Computed values

Compound	Space group	System	Theory	Remark	Result
orthorhombic BaAgPb	Cmcm	-	PBEsol	-	volume 31.8 Å³ per atom
tetragonal Sr2MgPd3Ge4	P-4m2	neutral Ge vacancy (site 1 of 3), pure-element reservoirs, 30-atom supercell	HSE06	doubtful: it includes the strain energy of another functional's geometry	formation enthalpy 1.01 eV
rhombohedral Rh3Te8	R-3	substitutional Se on the Te site (4-fold site), substitution level 1/24	HSE06	-	density of states N(E) averaged over approximately E_F ± 0.4 eV 0.256 states/eV per atom
cubic Ba2HfFeO6	Fm-3m	substitutional N on the O site, substitution level 1/18	r2SCAN	-	total spin moment per cell 7.001 Bohr magnetons; maximum site-projected spin moment 1.966 Bohr magnetons
Cs6AlSb3	P21/m	Sn substituting for Sb (8-fold site), 1 in 12	PBEsol	-	computed largest energy gap near the Fermi level 0.371 eV; computed HOMO-LUMO gap 0.371 eV
orthorhombic GaAlBAs3	Imm2	(100) surface plane, film 9.4 angstroms in thickness	HSE06	-	computed direct band gap 1.252 eV
orthorhombic Ca2ZnO3	Immm	neutral Ca on the Zn site, pure-element reservoirs, 30-atom supercell	PBEsol+D3(BJ)	doubtful: it includes the strain energy of another functional's geometry	formation enthalpy -3.89 eV
Hf2N	Pnnm	neutral H interstitial, 24-atom cell, N-rich	PET-OMAD-S (machine-learned potential)	-	formation enthalpy -0.43 eV
orthorhombic Al3B2N4P	Imm2	-	PET-OMat-S (machine-learned potential)	-	volume 9.9 Å³ per atom
orthorhombic Sr2Ir4SnSb3	C222	substitutional Cd on the Sb site (5-fold site), substitution level 1/9	r2SCAN	-	a-axis lattice constant 6.374 angstrom; unit-cell parameter b 6.409 angstrom; lattice parameter c 10.83 angstrom; mean distance between the dopant and its 5 nearest neighbours 2.780 angstrom; lattice volume change on a per-atom basis 0.840 %
A15 trichromium silicide	-	-	HSE06	-	density of states N(E) averaged over approximately E_F ± 0.4 eV 0.488 states/eV per atom
monoclinic CoNiCu4	Cm	-	PBEsol	-	volume 11.0 Å³ per atom